First-principles data

PBEsol gives Hg2SeTe (P3m1) a cell volume per atom of 31.8 Å³/atom.
PET-MAD-S 1.6 (machine-learned potential) gives Hg2SSe (R-3m) a c44 of 13.43 GPa, an isotropic Poisson ratio (VRH) of 0.392, a longitudinal sound velocity v_l (polycrystalline) of 3.011 km/s, a transverse acoustic velocity v_T in polycrystalline form of 1.271 km/s and a Debye temperature Θ_D from the average sound velocity of 151.5 K.
WC gives Ba2SnTiO6 (Fm-3m) a calculated minimum direct band gap of 2.855 eV.
PET-OMat-S (machine-learned potential) predicts that NaGaSe2 (I-42d) has a c44 of 17.20 GPa, an isotropic Poisson ratio (VRH) of 0.342, a longitudinal sound velocity v_l (polycrystalline) of 3.269 km/s, a transverse acoustic velocity v_T in polycrystalline form of 1.601 km/s and a Debye temperature Θ_D from the average sound velocity of 177.0 K.
PBE+D3(BJ) gives I-aurous bromide (I4_1/amd) (+3% (001) biaxial strain) a hole conductivity effective mass (directional harmonic mean) of 0.466 m_e, an E_strained − E_unstrained of 2.942 meV atom⁻¹ and an average in-plane stress (tensile positive) of 0.579 GPa.
PBE predicts that Tb7Ni4InSi12 (P4/m) has an E_form of -0.73 eV atom⁻¹.
PBE predicts that ZrHfO4 (P-4m2) has a mass density of 8.074 g cm⁻³, an average nearest-neighbor distance ⟨d_NN⟩ of 2.076 Å, a unit cell dimension a of 3.612 Å, a cell parameter along the c axis of 5.262 Å and an avg. NN distance at the Hf site (4 neighbors) of 2.073 Å.
PBE+U gives laihunite (Fe3Si2O8) a unit cell dimension a of 5.869 Å, a b of 4.886 Å, a cell parameter along the c axis of 10.31 Å and an interaxial angle β in the conventional cell of 91.00 degrees.